Relaxed structures from a DFT study of a free-standing (100) film of 6 cation layers cut from polar orthorhombic (Pca21) Hf0.5Zr0.5O2; polar axis c, Hf and Zr in alternate planes, 1×2 cell, bare, doped with 2 Sc for Hf and 1 O vacancy per 51 Å² cell

They can include metastable forms, forms that only their symmetry keeps from distorting, and reference structures, such as a clean host or a free molecule. Many lattices were held, and may come from another functional. Learned potentials proposed many of the starting structures, and made any amorphous part.

A film (10 Hf, 47 O, 2 Sc and 12 Zr atoms), relaxed in r2SCAN+rVV10:
71
Lattice="5.0387 0 0 0 10.1229 0 0 0 29.3" pbc="T T F"
O 2.47 2.371 7.006
O 2.465 7.425 7.009
O 5.011 0.023 7.161
O 5.009 5.083 7.172
Zr 1.268 3.676 7.906
Zr 1.265 8.738 7.901
Hf 3.712 1.199 8.119
Hf 3.708 6.26 8.127
O 4.816 2.74 8.792
O 4.811 7.804 8.786
O 2.395 9.995 9.038
O 2.391 4.934 9.052
O 2.408 2.395 9.607
O 2.405 7.456 9.613
O 4.788 0.292 9.884
O 4.783 5.358 9.899
Zr 3.714 3.677 10.535
Zr 3.715 8.739 10.53
Hf 1.312 1.154 10.82
Hf 1.313 6.214 10.832
O 0.297 2.866 11.424
O 0.296 7.926 11.418
O 2.661 4.945 11.829
O 2.658 10.008 11.81
O 2.671 2.404 12.186
O 2.667 7.461 12.197
O 0.279 0.361 12.553
O 0.28 5.427 12.576
Zr 1.322 3.664 13.178
Zr 1.315 8.725 13.173
Hf 3.686 1.132 13.472
Hf 3.678 6.19 13.49
O 4.699 7.943 14.046
O 4.71 2.884 14.056
O 2.339 4.932 14.521
O 2.349 9.994 14.482
O 2.35 2.387 14.8
O 2.333 7.443 14.819
O 4.738 0.355 15.183
O 4.726 5.429 15.22
Zr 3.719 3.653 15.819
Zr 3.71 8.71 15.801
Hf 1.323 1.124 16.103
Hf 1.325 6.166 16.145
O 0.321 2.861 16.699
O 0.317 7.914 16.696
O 2.678 9.999 17.09
O 2.683 4.933 17.17
O 2.709 2.397 17.444
O 2.712 7.443 17.471
O 0.267 0.278 17.791
O 0.26 5.375 17.866
Zr 1.341 8.704 18.42
Zr 1.389 3.693 18.489
Hf 3.697 1.094 18.701
Hf 3.639 6.128 18.833
O 4.936 2.654 19.398
O 4.912 7.711 19.477
O 2.342 10.019 19.636
O 2.313 4.926 19.821
O 2.5 2.365 20.125
O 2.438 7.523 20.143
O 4.738 0.206 20.427
O 4.675 5.273 20.512
Sc 3.962 3.523 20.946
Sc 0.833 6.68 21.007
Zr 1.235 1.213 21.229
Zr 3.55 8.911 21.216
O 0.171 2.597 22.136
O 4.823 7.788 22.2
O 2.348 10.083 22.294

A film (10 Hf, 47 O, 2 Sc and 12 Zr atoms), relaxed in r2SCAN+rVV10:
71
Lattice="5.0387 0 0 0 10.1229 0 0 0 29.3" pbc="T T F"
O 2.375 2.399 7.023
O 2.371 7.455 7.037
O 4.911 0.038 7.16
O 4.91 5.1 7.177
Zr 1.171 3.703 7.922
Zr 1.165 8.768 7.92
Hf 3.621 1.22 8.124
Hf 3.618 6.28 8.14
O 4.735 2.745 8.813
O 4.731 7.811 8.815
O 2.3 10.026 9.045
O 2.299 4.961 9.06
O 2.321 2.422 9.626
O 2.32 7.481 9.647
O 4.706 0.286 9.868
O 4.703 5.356 9.895
Zr 3.621 3.702 10.556
Zr 3.629 8.763 10.555
Hf 1.216 1.167 10.814
Hf 1.216 6.23 10.842
O 0.174 2.847 11.455
O 0.175 7.907 11.463
O 2.544 4.956 11.83
O 2.545 10.022 11.803
O 2.552 2.415 12.216
O 2.553 7.473 12.251
O 0.147 0.325 12.508
O 0.147 5.395 12.552
Zr 1.193 3.677 13.198
Zr 1.19 8.741 13.209
Hf 3.597 1.128 13.457
Hf 3.593 6.194 13.506
O 4.625 2.818 14.1
O 4.646 7.861 14.124
O 2.264 4.946 14.51
O 2.286 10.006 14.46
O 2.211 2.408 14.827
O 2.237 7.471 14.874
O 4.734 0.218 15.097
O 4.719 5.296 15.189
Zr 3.575 3.659 15.821
Zr 3.605 8.744 15.835
Hf 1.205 1.126 16.099
Hf 1.236 6.171 16.16
O 4.873 2.482 16.801
O 4.94 7.591 16.861
O 2.638 0.019 17.055
O 2.743 5.088 17.143
O 2.414 2.558 17.486
O 2.438 7.598 17.488
O 0.187 0.115 17.737
O 0.362 5.245 17.889
Hf 3.857 1.454 18.455
Hf 3.857 6.47 18.475
Zr 1.456 8.987 18.691
Zr 1.695 4.012 18.871
O 0.275 2.531 19.46
O 2.863 0.041 19.581
O 0.108 7.587 19.562
O 3.249 5.034 19.742
O 2.822 2.525 20.16
O 2.61 7.666 20.181
O 0.4 9.977 20.42
O 0.816 4.838 20.666
Sc 4.405 3.539 20.977
Sc 1.108 6.7 21.106
Zr 1.604 1.233 21.222
Zr 3.897 8.92 21.202
O 0.346 2.357 22.192
O 2.767 0.015 22.277
O 4.884 7.582 22.26

A film (10 Hf, 47 O, 2 Sc and 12 Zr atoms), relaxed in r2SCAN+rVV10:
71
Lattice="5.0387 0 0 0 10.1229 0 0 0 29.3" pbc="T T F"
O 2.497 2.351 6.994
O 2.498 7.412 6.987
O 0.002 5.064 7.148
O 0.003 0.005 7.151
Zr 1.297 3.658 7.891
Zr 1.3 8.719 7.888
Hf 3.743 1.18 8.106
Hf 3.741 6.242 8.101
O 4.844 2.723 8.775
O 4.845 7.783 8.768
O 2.422 4.92 9.029
O 2.424 9.981 9.028
O 2.435 2.381 9.596
O 2.436 7.442 9.586
O 4.818 0.276 9.873
O 4.816 5.336 9.869
Zr 3.747 3.662 10.516
Zr 3.747 8.721 10.512
Hf 1.346 1.133 10.808
Hf 1.346 6.195 10.801
O 0.32 2.84 11.407
O 0.329 7.908 11.397
O 2.685 4.924 11.798
O 2.688 9.986 11.795
O 2.692 2.38 12.183
O 2.7 7.442 12.165
O 0.306 0.342 12.546
O 0.303 5.401 12.536
Zr 1.335 3.643 13.156
Zr 1.348 8.704 13.151
Hf 3.72 1.116 13.466
Hf 3.71 6.17 13.454
O 4.726 2.867 14.042
O 4.734 7.92 14.022
O 2.364 4.917 14.472
O 2.379 9.979 14.468
O 2.356 2.371 14.808
O 2.363 7.427 14.779
O 4.768 0.338 15.198
O 4.753 5.401 15.179
Zr 3.71 3.645 15.803
Zr 3.733 8.696 15.778
Hf 1.371 1.086 16.113
Hf 1.353 6.151 16.093
O 0.293 2.81 16.71
O 0.354 7.923 16.678
O 2.68 4.906 17.09
O 2.71 9.963 17.077
O 2.736 7.424 17.422
O 2.685 2.351 17.465
O 0.277 5.36 17.797
O 0.337 0.335 17.887
Zr 1.274 3.593 18.447
Zr 1.398 8.693 18.407
Hf 3.736 6.177 18.734
Hf 3.787 1.19 18.789
O 4.727 2.872 19.45
O 4.919 7.796 19.395
O 2.285 4.973 19.613
O 2.504 9.949 19.65
O 2.311 2.377 20.183
O 2.488 7.453 20.161
O 4.648 5.345 20.479
O 4.806 0.34 20.598
Sc 3.333 3.94 20.974
Sc 1.574 0.796 21.158
Zr 1.171 6.285 21.245
Zr 3.83 8.755 21.173
O 2.174 4.918 22.234
O 0.083 7.658 22.193
O 2.585 9.761 22.313

A film (10 Hf, 47 O, 2 Sc and 12 Zr atoms), relaxed in r2SCAN+rVV10:
71
Lattice="5.0387 0 0 0 10.1229 0 0 0 29.2" pbc="T T F"
O 2.53 2.256 7.01
O 2.537 7.334 7.005
O 0.039 4.981 7.157
O 0.037 10.039 7.179
Zr 1.332 3.571 7.9
Zr 1.337 8.632 7.913
Hf 3.775 1.094 8.13
Hf 3.779 6.156 8.114
O 4.874 2.641 8.785
O 4.882 7.695 8.797
O 2.457 4.835 9.031
O 2.454 9.897 9.063
O 2.466 2.296 9.612
O 2.467 7.359 9.601
O 4.848 0.194 9.906
O 4.849 5.247 9.875
Zr 3.782 3.573 10.53
Zr 3.775 8.636 10.537
Hf 1.387 1.043 10.833
Hf 1.372 6.111 10.81
O 0.361 2.752 11.417
O 0.354 7.821 11.43
O 2.709 4.838 11.793
O 2.725 9.897 11.839
O 2.743 2.29 12.195
O 2.728 7.36 12.173
O 0.324 5.305 12.532
O 0.346 0.264 12.58
Zr 1.371 3.548 13.158
Zr 1.374 8.618 13.175
Hf 3.757 1.026 13.507
Hf 3.743 6.087 13.452
O 4.764 2.77 14.067
O 4.768 7.823 14.063
O 2.388 4.843 14.448
O 2.41 9.892 14.537
O 2.37 2.296 14.8
O 2.371 7.356 14.767
O 4.811 0.241 15.238
O 4.777 5.292 15.165
Zr 3.732 3.554 15.794
Zr 3.737 8.607 15.816
Hf 1.369 6.08 16.065
Hf 1.445 0.975 16.167
O 0.184 2.585 16.833
O 0.282 7.745 16.761
O 2.66 4.825 17.041
O 2.862 9.887 17.22
O 2.65 2.346 17.386
O 2.703 7.332 17.358
O 0.254 5.208 17.758
O 0.561 0.218 17.892
Sc 1.33 8.559 18.325
Sc 4.006 1.233 18.416
Zr 1.384 3.595 18.443
Zr 3.778 6.177 18.66
O 4.929 2.682 19.523
O 4.954 7.662 19.519
O 2.36 5.023 19.594
O 2.445 7.617 20.077
O 4.527 0.209 20.239
O 2.354 2.459 20.163
O 4.762 5.21 20.46
Hf 0.856 1.431 21.06
Hf 1.133 6.398 21.136
Zr 3.726 8.771 21.131
Zr 3.513 3.844 21.209
O 2.113 10.036 21.583
O 4.783 2.596 22.195
O 2.292 5.128 22.169
O 4.982 7.633 22.179

A film (10 Hf, 47 O, 2 Sc and 12 Zr atoms), relaxed in r2SCAN+rVV10:
71
Lattice="5.0387 0 0 0 10.1229 0 0 0 29.2" pbc="T T F"
O 2.586 2.428 7.039
O 2.571 7.458 7.015
O 0.076 0.048 7.131
O 0.064 5.086 7.153
Zr 1.365 3.721 7.935
Zr 1.367 8.78 7.899
Hf 3.834 1.226 8.113
Hf 3.82 6.285 8.113
O 4.948 7.795 8.794
O 4.962 2.726 8.851
O 2.524 10.031 9.004
O 2.509 4.975 9.057
O 2.535 2.431 9.649
O 2.531 7.492 9.622
O 4.947 0.257 9.828
O 4.931 5.32 9.848
Zr 3.838 8.769 10.539
Zr 3.846 3.701 10.566
Hf 1.412 1.167 10.811
Hf 1.429 6.224 10.801
O 0.34 2.792 11.537
O 0.345 7.853 11.457
O 2.753 10.039 11.749
O 2.755 4.968 11.817
O 2.769 2.446 12.238
O 2.738 7.477 12.216
O 0.334 0.254 12.469
O 0.342 5.35 12.481
Zr 1.42 3.7 13.218
Zr 1.367 8.694 13.2
Hf 3.828 1.124 13.431
Hf 3.799 6.199 13.46
O 4.82 7.829 14.143
O 0.084 2.584 14.292
O 2.447 10.04 14.349
O 2.517 4.937 14.536
O 2.635 2.434 14.805
O 2.392 7.453 14.847
O 4.96 5.188 14.985
O 4.837 0.146 15.093
Hf 1.362 1.215 15.822
Zr 3.742 8.739 15.904
Zr 3.891 3.706 15.953
Hf 1.432 6.071 16.093
O 0.043 7.406 16.85
O 2.257 9.871 16.882
O 0.027 2.324 16.961
O 2.681 4.857 17.242
O 2.525 2.291 17.362
O 0.184 4.881 17.435
O 2.546 7.399 17.468
O 4.736 9.786 17.684
Sc 4.004 6.24 18.309
Sc 1.197 3.44 18.362
Zr 1.259 8.673 18.44
Zr 3.707 1.123 18.556
O 2.241 0.02 19.496
O 4.921 2.45 19.541
O 4.914 7.575 19.527
O 2.404 2.586 20.092
O 4.814 5.066 20.063
O 2.305 7.561 20.185
O 4.751 0.051 20.383
Hf 1.124 1.267 21.081
Zr 3.781 3.674 21.087
Hf 0.889 6.448 21.055
Zr 3.529 8.844 21.194
O 2.304 5.042 21.559
O 2.293 0.009 22.116
O 5.003 2.531 22.154
O 4.763 7.574 22.185

A film (10 Hf, 47 O, 2 Sc and 12 Zr atoms), relaxed in r2SCAN+rVV10:
71
Lattice="5.0387 0 0 0 10.1229 0 0 0 29.2" pbc="T T F"
O 2.478 2.384 7.005
O 2.466 7.424 7.012
O 5.017 0.027 7.152
O 5.012 5.084 7.182
Zr 1.276 3.68 7.915
Zr 1.267 8.741 7.9
Hf 3.72 1.202 8.112
Hf 3.711 6.263 8.132
O 4.826 2.738 8.801
O 4.811 7.809 8.785
O 2.401 10.001 9.026
O 2.395 4.94 9.068
O 2.413 2.402 9.601
O 2.404 7.462 9.615
O 4.795 0.288 9.87
O 4.791 5.362 9.91
Zr 3.717 3.68 10.539
Zr 3.722 8.741 10.529
Hf 1.313 1.158 10.809
Hf 1.329 6.21 10.84
O 0.3 2.869 11.434
O 0.3 7.918 11.422
O 2.671 4.943 11.849
O 2.651 10.008 11.79
O 2.674 2.406 12.173
O 2.687 7.461 12.198
O 0.267 0.351 12.526
O 0.292 5.432 12.588
Zr 1.327 3.662 13.184
Zr 1.314 8.721 13.157
Hf 3.694 1.138 13.456
Hf 3.701 6.194 13.511
O 4.716 2.875 14.066
O 4.71 7.934 14.078
O 2.345 10.012 14.447
O 2.351 4.94 14.557
O 2.334 2.404 14.769
O 2.297 7.47 14.795
O 4.746 0.329 15.152
O 4.749 5.415 15.238
Zr 3.696 3.654 15.829
Zr 3.668 8.736 15.785
Hf 1.325 1.127 16.079
Hf 1.387 6.145 16.163
O 0.282 2.834 16.724
O 0.056 7.693 16.887
O 2.649 10.018 17.045
O 2.81 4.961 17.26
O 2.687 2.392 17.369
O 2.57 7.522 17.352
O 0.23 0.296 17.743
O 0.464 5.357 17.872
Sc 1.298 3.58 18.338
Zr 3.973 6.52 18.445
Sc 1.359 8.845 18.4
Zr 3.727 1.174 18.672
O 4.899 2.718 19.48
O 2.351 0.001 19.633
O 5.021 7.848 19.559
O 2.426 2.594 20.102
O 2.499 7.455 20.099
O 4.582 5.365 20.245
O 4.746 0.238 20.465
Zr 3.791 3.737 21.097
Hf 0.953 6.545 21.062
Hf 1.197 1.31 21.157
Zr 3.567 8.921 21.185
O 2.17 5.01 21.569
O 5.026 2.601 22.15
O 2.318 0.03 22.195
O 4.869 7.718 22.189

A film (10 Hf, 47 O, 2 Sc and 12 Zr atoms), relaxed in r2SCAN+rVV10:
71
Lattice="5.0387 0 0 0 10.1229 0 0 0 29.3" pbc="T T F"
O 4.901 0.711 6.98
O 4.896 5.762 6.996
O 2.386 3.051 7.175
O 2.379 8.097 7.181
Zr 1.141 4.519 7.873
Zr 1.139 9.583 7.858
Hf 3.688 1.868 8.123
Hf 3.683 6.923 8.134
O 4.932 8.362 8.735
O 4.941 3.295 8.754
O 2.565 0.354 9.031
O 2.561 5.413 9.058
O 0.059 0.686 9.605
O 0.056 5.744 9.624
O 2.732 2.749 9.908
O 2.739 7.802 9.923
Zr 3.988 4.262 10.525
Zr 3.991 9.328 10.508
Hf 1.48 1.502 10.852
Hf 1.486 6.552 10.867
O 0.215 2.995 11.438
O 0.229 8.062 11.41
O 2.552 5.036 11.842
O 2.548 10.106 11.803
O 0.022 0.36 12.229
O 0.021 5.418 12.245
O 2.401 2.397 12.582
O 2.39 7.439 12.614
Zr 1.097 3.885 13.201
Zr 1.096 8.946 13.173
Hf 3.611 1.11 13.533
Hf 3.615 6.15 13.566
O 4.9 7.647 14.123
O 4.919 2.576 14.155
O 2.532 9.732 14.481
O 2.534 4.657 14.56
O 0.025 5.032 14.87
O 0.007 10.077 14.874
O 2.648 2.045 15.203
O 2.676 7.087 15.277
Zr 3.988 3.493 15.885
Zr 4.003 8.534 15.859
Hf 1.464 0.73 16.153
Hf 1.483 5.768 16.243
O 5.037 2.039 16.935
O 0.008 7.115 16.935
O 2.597 9.407 17.085
O 2.694 4.416 17.267
O 0.172 4.555 17.395
O 0.109 9.65 17.544
O 2.389 1.763 17.731
O 2.316 6.793 17.973
Sc 1.182 3.152 18.441
Sc 4.049 5.889 18.385
Zr 3.861 0.745 18.584
Zr 1.323 8.37 18.705
O 4.901 2.147 19.611
O 4.865 7.272 19.631
O 2.469 9.822 19.654
O 4.889 4.752 20.099
O 2.353 2.419 20.26
O 4.983 9.794 20.349
O 2.21 7.462 20.553
Hf 1.181 1.041 21.174
Zr 3.791 3.425 21.177
Hf 0.872 6.183 21.2
Zr 3.591 8.672 21.341
O 2.365 4.836 21.672
O 5 2.239 22.231
O 4.756 7.318 22.32
O 2.437 10.038 22.253

A film (10 Hf, 47 O, 2 Sc and 12 Zr atoms), relaxed in r2SCAN+rVV10:
71
Lattice="5.0387 0 0 0 10.1229 0 0 0 29.3" pbc="T T F"
O 4.893 0.635 6.975
O 4.843 5.587 7.079
O 2.315 7.932 7.146
O 2.493 3.061 7.344
Zr 1.08 9.424 7.832
Zr 1.135 4.436 8.006
Hf 3.742 1.768 8.2
Hf 3.617 6.802 8.154
O 4.846 8.234 8.721
O 2.432 0.356 8.946
O 0.123 3.035 8.97
O 2.558 5.317 9.196
O 4.976 0.471 9.54
O 0.06 5.618 9.684
O 2.6 7.788 9.85
O 2.963 2.562 10.199
Hf 1.302 1.452 10.644
Zr 3.87 9.208 10.568
Zr 4.1 4.184 10.736
Hf 1.489 6.464 10.931
O 0.206 8.031 11.38
O 0.572 3.042 11.57
O 2.492 0.227 11.771
O 2.628 5.015 11.933
O 5.028 0.364 12.117
O 0.08 5.472 12.323
O 2.469 7.599 12.485
Zr 1.089 9.034 13.124
Sc 1.012 3.966 13.429
Sc 3.639 1.12 13.453
Zr 3.607 6.247 13.581
O 4.45 2.88 13.87
O 4.862 7.822 14.086
O 2.427 9.891 14.466
O 2.366 4.933 14.593
O 2.193 2.319 14.67
O 4.932 0.183 14.785
O 4.897 5.145 15.036
O 2.591 7.316 15.2
Zr 3.646 3.529 15.708
Zr 3.855 8.768 15.795
Hf 1.354 0.979 15.996
Hf 1.364 6.027 16.218
O 0.189 2.594 16.576
O 0.134 7.6 16.755
O 2.639 4.685 17.146
O 2.514 9.739 17.067
O 2.564 2.111 17.425
O 0.011 10.097 17.475
O 0.159 5.049 17.779
O 2.387 7.103 17.86
Zr 1.183 3.405 18.404
Zr 1.069 8.531 18.467
Hf 3.589 0.79 18.669
Hf 3.616 5.83 18.837
O 4.767 2.349 19.295
O 4.839 7.353 19.471
O 2.415 9.559 19.642
O 2.316 4.514 19.725
O 2.408 1.935 20.199
O 4.915 9.816 20.195
O 4.791 4.789 20.481
O 2.567 6.917 20.557
Hf 1.303 0.646 21.24
Zr 3.704 3.242 21.188
Zr 3.813 8.325 21.233
Hf 1.283 5.685 21.405
O 5.029 1.982 22.019
O 0.095 7.163 22.177
O 2.547 9.603 22.235
O 2.432 4.35 22.325

A film (10 Hf, 47 O, 2 Sc and 12 Zr atoms), relaxed in r2SCAN+rVV10:
71
Lattice="5.0387 0 0 0 10.1229 0 0 0 29.2" pbc="T T F"
O 4.853 5.277 7.008
O 2.316 7.667 7.007
O 4.909 0.301 7.087
O 2.49 2.745 7.367
Zr 1.118 9.067 7.889
Zr 1.114 4.111 7.978
Hf 3.6 6.515 8.019
Hf 3.728 1.445 8.265
O 4.797 7.915 8.704
O 2.365 0.098 9.012
O 0.089 2.751 8.99
O 2.544 5.07 9.115
O 0.037 5.336 9.609
O 2.463 7.581 9.621
O 4.89 0.186 9.69
O 2.903 2.331 10.226
Zr 3.768 8.826 10.589
Hf 1.263 1.161 10.725
Zr 4.045 3.936 10.685
Hf 1.464 6.232 10.8
O 0.263 7.823 11.348
O 0.532 2.833 11.585
O 2.599 0.004 11.78
O 2.554 4.776 11.862
O 0.048 5.315 12.23
O 2.63 7.462 12.169
O 0.15 0.194 12.319
Zr 1.258 8.723 13.122
Zr 1.034 3.907 13.391
Sc 3.698 0.971 13.471
Sc 3.654 6.22 13.454
O 4.459 2.803 13.879
O 4.745 7.856 14.032
O 2.415 4.932 14.517
O 2.289 9.922 14.465
O 2.146 2.35 14.597
O 2.343 7.404 14.806
O 4.952 5.11 14.922
O 4.723 0.248 15.072
Zr 3.611 3.526 15.675
Zr 3.684 8.649 15.748
Hf 1.308 1.014 15.995
Hf 1.349 6.099 16.058
O 0.24 2.747 16.557
O 0.229 7.767 16.653
O 2.685 4.841 17.041
O 2.635 9.901 17.047
O 2.615 2.271 17.336
O 2.605 7.34 17.469
O 0.213 0.189 17.692
O 0.23 5.253 17.7
Zr 1.241 3.55 18.341
Zr 1.234 8.621 18.4
Hf 3.652 0.986 18.634
Hf 3.668 6.041 18.674
O 4.742 2.632 19.249
O 4.783 7.653 19.331
O 2.324 4.796 19.595
O 2.362 9.854 19.608
O 2.375 2.227 20.122
O 2.409 7.285 20.212
O 4.806 0.009 20.32
O 4.772 5.083 20.359
Zr 3.686 3.542 21.095
Zr 3.715 8.608 21.131
Hf 1.265 0.944 21.208
Hf 1.252 6.005 21.232
O 5.027 2.342 21.972
O 0.006 7.413 22.031
O 2.428 4.731 22.188
O 2.456 9.834 22.193

A film (10 Hf, 47 O, 2 Sc and 12 Zr atoms), relaxed in r2SCAN+rVV10:
71
Lattice="5.0387 0 0 0 10.1229 0 0 0 29.2" pbc="T T F"
O 4.868 5.318 7.004
O 2.326 7.704 6.997
O 4.919 0.331 7.071
O 2.517 2.791 7.35
Zr 1.124 9.099 7.88
Zr 1.132 4.147 7.966
Hf 3.608 6.551 8.009
Hf 3.744 1.481 8.247
O 4.806 7.946 8.702
O 2.366 0.149 8.99
O 0.127 2.766 8.978
O 2.549 5.117 9.095
O 0.051 5.361 9.609
O 2.466 7.631 9.616
O 4.892 0.212 9.675
O 2.927 2.369 10.212
Zr 3.783 8.856 10.589
Hf 1.272 1.208 10.685
Zr 4.092 3.957 10.689
Hf 1.478 6.273 10.793
O 0.25 7.833 11.342
O 0.561 2.856 11.565
O 2.591 0.067 11.782
O 2.626 4.86 11.849
O 0.102 5.328 12.248
O 2.646 7.491 12.17
O 0.121 0.228 12.294
Sc 1.225 8.738 13.064
Sc 1.054 3.866 13.358
Zr 3.654 6.194 13.433
Zr 3.679 0.962 13.473
O 4.44 2.802 13.839
O 4.745 7.841 14.036
O 2.393 4.896 14.496
O 2.29 9.873 14.469
O 2.181 2.287 14.612
O 2.393 7.33 14.849
O 4.898 5.135 14.958
O 4.712 0.254 15.072
Zr 3.62 3.519 15.669
Zr 3.691 8.597 15.759
Hf 1.334 0.984 16.014
Hf 1.338 6.056 16.062
O 0.248 2.724 16.542
O 0.249 7.744 16.662
O 2.678 4.804 17.043
O 2.656 9.867 17.057
O 2.617 2.234 17.347
O 2.614 7.308 17.492
O 0.226 0.16 17.693
O 0.229 5.218 17.719
Zr 1.244 3.515 18.344
Zr 1.24 8.586 18.412
Hf 3.66 0.949 18.643
Hf 3.668 6.005 18.691
O 4.747 2.599 19.252
O 4.797 7.61 19.345
O 2.326 4.755 19.605
O 2.375 9.814 19.618
O 2.382 2.186 20.131
O 2.422 7.243 20.232
O 4.822 10.091 20.321
O 4.772 5.047 20.378
Zr 3.69 3.503 21.107
Zr 3.728 8.569 21.141
Hf 1.276 0.904 21.217
Hf 1.257 5.966 21.246
O 5.033 2.298 21.978
O 0.018 7.378 22.047
O 2.429 4.687 22.2
O 2.47 9.797 22.203
